* WRu [P4/mmm]: revPBE DOS near E_F (about ±0.2 eV) 0.955 states/eV per atom, Fermi-surface average of v_F 6.203 10⁵ m/s
* CuPtMn2 [F-43m]: WC (remark: not the ground state; doubtful) DOS near E_F (about ±0.2 eV) 0.611 states/eV per atom, spin polarisation near the Fermi level 6.64 %
* SbPS4 [P3m1]: GGA-PBEsol DOS near E_F (about ±0.2 eV) 0.488 states/eV per atom
* Na2CoFeO4 [P-3m1]: GGA-PBE (remark: doubtful) DOS near E_F (about ±0.2 eV) 0.358 states/eV per atom, spin polarisation near the Fermi level -9.36 %